## K5CuSb2 (R-3m)
r²SCAN+rVV10 and r²SCAN results
band center of the strongest IR absorption: 96 1/cm
I_IR of the strongest band: 181 km/mol
summed IR intensity ΣI_IR: 742 km/mol
maximum polar LO phonon wavenumber: 255 1/cm

## Tl5Se2Br (I4/mcm)
r²SCAN+rVV10 and r²SCAN results
band center of the strongest IR absorption: 60 1/cm
I_IR of the strongest band: 437 km/mol
summed IR intensity ΣI_IR: 1750 km/mol
maximum polar LO phonon wavenumber: 134 1/cm

## MgTiIrAl (F-43m)
r2SCAN results
band center of the strongest IR absorption: 174 1/cm
I_IR of the strongest band: 1877 km/mol
summed IR intensity ΣI_IR: 1883 km/mol
maximum polar LO phonon wavenumber: 373 1/cm

## Ba2Gd(CO3)2F3 (Pbcn)
r²SCAN and HSE06 results
band center of the strongest IR absorption: 1511 1/cm
I_IR of the strongest band: 2278 km/mol
summed IR intensity ΣI_IR: 8159 km/mol
maximum polar LO phonon wavenumber: 1587 1/cm

## LaCuO3 (Ama2)
r2SCAN results
band center of the strongest IR absorption: 581 1/cm
I_IR of the strongest band: 965 km/mol
summed IR intensity ΣI_IR: 2921 km/mol
maximum polar LO phonon wavenumber: 678 1/cm

## pyrochlore Y2Ti2O7
r2SCAN results
band center of the strongest IR absorption: 128 1/cm
I_IR of the strongest band: 6718 km/mol
summed IR intensity ΣI_IR: 19272 km/mol
maximum polar LO phonon wavenumber: 732 1/cm

## C5H9DyN2O8 (C2221)
r²SCAN+rVV10 and r²SCAN results
band center of the strongest IR absorption: 1625 1/cm
I_IR of the strongest band: 1611 km/mol
summed IR intensity ΣI_IR: 14497 km/mol
maximum polar LO phonon wavenumber: 3481 1/cm

## high-temperature LaBO3
r2SCAN results
band center of the strongest IR absorption: 1261 1/cm
I_IR of the strongest band: 1427 km/mol
summed IR intensity ΣI_IR: 4458 km/mol
maximum polar LO phonon wavenumber: 1384 1/cm